DD-PBE0 on HSE06 geometries run on 4H-SiC [P63mc], S on C's site next to a vacancy of C, 4H polytype, charge +1, spin 1/2, on the hexagonal site of C and the quasi-cubic site of C, about Cs symmetry, nucleus: C with 4 Si at 1.87 to 2.01 Å, 3.46 Å from the atom with the most spin, mean of 2 alike finished: carbon-13 contact hyperfine coupling = 34.4 MHz, dipolar ¹³C hyperfine coupling constant T (A∥ = a_iso + 2T) = 4.61 MHz, Voronoi spin population of the atom = 0.048 electrons
HSE run on C [Fd-3m], vacancy of C next to a vacancy of C, charge -1, spin 1/2, about Cs symmetry, nucleus: C with 4 C at 1.54 to 1.55 Å, 5.3 Å from the atom with the most spin, mean of 2 alike (remark: may be spin-contaminated) finished: carbon-13 contact hyperfine coupling = -27.8 MHz, dipolar ¹³C hyperfine coupling constant T (A∥ = a_iso + 2T) = -3.95 MHz, Voronoi spin population of the atom = -0.031 electrons, net s-electron spin within the atom's projector augmented-wave sphere = -0.004 electrons, site-projected net spin of p character (PAW sphere) = -0.020 electrons